Crystal	Space group	Case	Method	Remark	Result
CrTiCoSi	F-43m	on the lattice of CrMnCoSi	WC	-	D(E) averaged from about 0.2 eV below to about 0.2 eV above E_F 0.989 states/eV per atom; average v_F 1.491 10⁵ m/s; spin polarization ratio near the Fermi energy -81.43 %; maximum local spin moment 0.653 Bohr magnetons
hexagonal Ni₃N	P6̄m2, hexagonal	in the unit cell of Mn₃N	DFT-PBEsol	-	D(E) averaged from about 0.2 eV below to about 0.2 eV above E_F 0.842 states/eV per atom; average v_F 2.180 10⁵ m/s; spin polarization ratio near the Fermi energy -37.87 %; maximum local spin moment 0.507 Bohr magnetons
hexagonal Sc₂CAs	P6₃/mmc, hexagonal	-	DFT-r2SCAN	-	D(E) averaged from about 0.2 eV below to about 0.2 eV above E_F 0.227 states/eV per atom
tetragonal NiPtCo₂Mo₂	P4/mmm, tetragonal	-	DFT (LDA)	-	D(E) averaged from about 0.2 eV below to about 0.2 eV above E_F 0.948 states/eV per atom
tetragonal Ir₂BaSb₂	I4/mmm, tetragonal	-	DFT (LDA)	-	D(E) averaged from about 0.2 eV below to about 0.2 eV above E_F 0.519 states/eV per atom
tetragonal SnAu₂Mg	P4/mmm, tetragonal	-	BEEF-vdW	-	D(E) averaged from about 0.2 eV below to about 0.2 eV above E_F 0.367 states/eV per atom
trigonal WHfS₂Te₂	P3m1, trigonal	-	HISS+SOC	-	D(E) averaged from about 0.2 eV below to about 0.2 eV above E_F 0.192 states/eV per atom
trigonal CuCo₂Nb₃	P3̄m1, trigonal	-1% [112̄0] uniaxial strain	HISS	-	D(E) averaged from about 0.2 eV below to about 0.2 eV above E_F 0.488 states/eV per atom; energy difference ΔE with respect to the unstrained lattice 1.233 meV per atom; applied uniaxial stress (σ > 0 for tension) -2.775 GPa
cubic TaHf₃N	Pm3̄m, cubic	-	DFT-r2SCAN	-	D(E) averaged from about 0.2 eV below to about 0.2 eV above E_F 0.516 states/eV per atom
tetragonal VTiSi	P4/nmm, tetragonal	+2% [100] uniaxial strain	DFT-HSE06	-	D(E) averaged from about 0.2 eV below to about 0.2 eV above E_F 0.392 states/eV per atom; energy difference ΔE with respect to the unstrained lattice -1.747 meV per atom; applied uniaxial stress (σ > 0 for tension) -1.225 GPa
hexagonal AlPdZr	P6₃/mmc, hexagonal	in the unit cell of ZrNiAl	rev-vdW-DF2	-	D(E) averaged from about 0.2 eV below to about 0.2 eV above E_F 0.428 states/eV per atom
tetragonal Hf₂CO	I4₁/amd, tetragonal	-	DFT (LDA)	-	D(E) averaged from about 0.2 eV below to about 0.2 eV above E_F 0.281 states/eV per atom
rhombohedral ZnGaPdLa	R3m, rhombohedral	-	DFT-HSE06	-	D(E) averaged from about 0.2 eV below to about 0.2 eV above E_F 0.693 states/eV per atom; average v_F 4.700 10⁵ m/s
CoRu3	C2/m	-	DFT-HSE06	-	D(E) averaged from about 0.2 eV below to about 0.2 eV above E_F 0.741 states/eV per atom; average v_F 5.832 10⁵ m/s
trigonal Zn₂Au₂CaSr	P3̄m1, trigonal	-	DFT (LDA)	-	D(E) averaged from about 0.2 eV below to about 0.2 eV above E_F 0.572 states/eV per atom
tetragonal AgSrSi₃	I4mm, tetragonal	-	PBEsol+D3(BJ)	-	D(E) averaged from about 0.2 eV below to about 0.2 eV above E_F 0.231 states/eV per atom
trigonal Os₃As₂	P3̄m1, trigonal	-	rev-vdW-DF2	-	D(E) averaged from about 0.2 eV below to about 0.2 eV above E_F 0.740 states/eV per atom
tetragonal AuV₈	I4/mmm, tetragonal	(001) in-plane biaxial strain of +1%	DFT-HSE06	-	D(E) averaged from about 0.2 eV below to about 0.2 eV above E_F 0.691 states/eV per atom; energy difference ΔE with respect to the unstrained lattice 2.356 meV per atom; average in-plane normal stress (+ tensile, − compressive) 2.795 GPa
Re2CoGa	F-43m	on the lattice of Mn2CoGa	DFT (LDA)	-	D(E) averaged from about 0.2 eV below to about 0.2 eV above E_F 0.656 states/eV per atom; average v_F 2.800 10⁵ m/s; spin polarization ratio near the Fermi energy -1.64 %; maximum local spin moment 1.117 Bohr magnetons
cubic Ti₃Si	Pm3̄m, cubic	-	HSEsol	doubtful: the average over energy may be far from the value at the Fermi level itself, and can even change the other way	D(E) averaged from about 0.2 eV below to about 0.2 eV above E_F 0.782 states/eV per atom
tetragonal GaHfSc₂C	P4/mmm, tetragonal	-	LDA (VWN)	-	D(E) averaged from about 0.2 eV below to about 0.2 eV above E_F 0.384 states/eV per atom
Co2HfGa	P4/mmm	+1.5% biaxial strain in the (001) plane	r2SCAN-L	-	D(E) averaged from about 0.2 eV below to about 0.2 eV above E_F 0.872 states/eV per atom; average v_F 2.465 10⁵ m/s; average in-plane normal stress (+ tensile, − compressive) 2.322 GPa
IrAgCu2Al4	P3m1	-	SOGGA	-	D(E) averaged from about 0.2 eV below to about 0.2 eV above E_F 0.233 states/eV per atom
rhombohedral AlGa₃PSb₃	R3m, rhombohedral	-	DFT-PBEsol	-	D(E) averaged from about 0.2 eV below to about 0.2 eV above E_F 0.044 states/eV per atom; G_VRH 31.65 GPa; E_Hill 80.09 GPa; stiffness matrix element C11 101.6 GPa; stiffness matrix element C12 36.59 GPa; stiffness matrix element C13 30.05 GPa
cubic PdRuHf₂	Fm3̄m, cubic	-	HSE12	-	D(E) averaged from about 0.2 eV below to about 0.2 eV above E_F 0.508 states/eV per atom; average v_F 6.020 10⁵ m/s
tetragonal Al₂Ru₂La	I4/mmm, tetragonal	-	WC	-	D(E) averaged from about 0.2 eV below to about 0.2 eV above E_F 0.552 states/eV per atom
L12 PtPd3	Pm-3m	-	DFT-HSE06	-	D(E) averaged from about 0.2 eV below to about 0.2 eV above E_F 1.402 states/eV per atom
TaRhCo4	F-43m	-	r2SCAN+rVV10	-	D(E) averaged from about 0.2 eV below to about 0.2 eV above E_F 1.038 states/eV per atom; spin polarization ratio near the Fermi energy -56.00 %; maximum local spin moment 1.858 Bohr magnetons
Pt2Pd2Mg	Immm	on the lattice of Pt2Pd2Zn	rev-vdW-DF2	-	D(E) averaged from about 0.2 eV below to about 0.2 eV above E_F 0.971 states/eV per atom
hexagonal PbSc₂	P6₃/mmc, hexagonal	-	DFT-r2SCAN	-	D(E) averaged from about 0.2 eV below to about 0.2 eV above E_F 1.544 states/eV per atom
trigonal Al₄N₃P	P3m1, trigonal	at 9 GPa	r2SCAN+rVV10	-	D(E) averaged from about 0.2 eV below to about 0.2 eV above E_F 0.038 states/eV per atom
tetragonal MoW₂Ta₂	I4mm, tetragonal	-	DFT-PBEsol	-	D(E) averaged from about 0.2 eV below to about 0.2 eV above E_F 0.498 states/eV per atom